Calculated properties

Sn3SeS5 (P3m1); rVV10; electron effective mass: 0.36 m_e
Cs₂AgAs (Cmcm); MGGAC (remark: doubtful); electron effective mass: 0.42 m_e
MgGe₃O₄ (I4mm); rVV10; electron effective mass: 0.89 m_e
SrCa₂NSb (P4/mmm); GLLB-SC; electron effective mass: 0.25 m_e
Mg3Pb2HgS6 (P3m1); r²SCAN+rVV10; electron effective mass: 0.77 m_e
ScY₂N₃ (Immm); HSE06 (remark: doubtful); electron effective mass: 0.24 m_e
Cs₂MoF₅ (P4/mmm); PBEsol (remark: not the ground state); electron effective mass: 0.72 m_e
InGa2AlSb3As (Amm2); HSE06; electron effective mass: 0.05 m_e
Ba4SbCl5 (Immm); LDA; electron effective mass: 0.42 m_e
Y₃InS₆ (R3); r2SCAN; electron effective mass: 0.89 m_e
PdHgF₆ (R-3); PBEsol; electron effective mass: 2.76 m_e
GaPTe₂Se₂ (P1); mTASK; electron effective mass: 0.72 m_e
BaPtSeO₆ (P312); AM05; electron effective mass: 1.09 m_e
Sc₂InAl₂N₅ (C2/m); PBEsol; electron effective mass: 0.55 m_e
Cu2CdSiSe4 (I-42m); PBEsol+U+SOC; electron effective mass: 0.10 m_e
CsRbK₂Au₂Bi₂ (Pm); PBEsol; electron effective mass: 0.24 m_e